We ran PBEsol on an individual Rh adatom on the (2×1) reconstruction of Si(100) with all dimer atoms singly Cl-terminated (including any reaction with the surface) (remark: the same calculation in r2SCAN+rVV10 missed its lab check; an atom lies within the surface; it reacts with the surface, and a lower structure may well be missing) and found that its energy released on adsorbing a free atom from vacuum (positive if exothermic) is 6.11 eV.